The recoil ejection of O from the surface of initially bare Ru(10-10), then modified (added O: 17.4 per nm²) (kick along the outward normal to the O atom, which has 2 O-Ru bonds to the surface and is outermost, 0.92 nm² cell at 0 K) was studied in r2SCAN molecular dynamics (remark: not checked against measurements), where its estimated residual outward kinetic energy of O after escape, for a recoil energy of 6.749 eV equals 0.07 eV and its estimated residual outward kinetic energy of O after escape, for a recoil energy of 8.633 eV equals 2.29 eV.